With PBEsol on HSE06 geometries, we obtain for a H–vacancy defect pair (H(i)–V(Ga)) in InGaZnO4 (P2/m, No. 10) (Ga and Zn ordered in rows, charge -1, spin 1/2, about C1 symmetry, nucleus: In with 6 O at 2.12 to 2.26 Å, 4.76 Å from the atom with the most spin) (remark: this charge is never the stable one) a ¹¹⁵In nuclear quadrupole coupling constant of 178 MHz and a N↑ − N↓ in the atom's Voronoi cell of 0.000 electrons.

Calculations on a F–F defect pair (F(i)–F(O)) in cubic In2O3 (charge +1, spin 1/2, about C1 symmetry, nucleus: In with 6 O at 2.08 to 2.26 Å, 2.16 Å from the atom with the most spin) with PBEsol on HSE06 geometries yield a ¹¹⁵In nuclear quadrupole coupling constant of 227 MHz and a N↑ − N↓ in the atom's Voronoi cell of -0.004 electrons.